## hydrogen-passivated Si(100)-2×1 surface with a single H on every dimer atom, C atom (in C7H9Mn; bonded to 3 H and C) of the adsorbed product of the step Si-H* + Mn(EtCp)2 → Si-Mn(EtCp)* + EtCpH, coverage 0.85 per nm²
r2SCAN ΔSCF on r2SCAN+rVV10 geometries results
remark: its lab check passed, but had no case like this; the product may have lower forms
E_B(C 1s) (adsorbate-free surface E_vac = 0, calibrated to one experimental line): 289.90 eV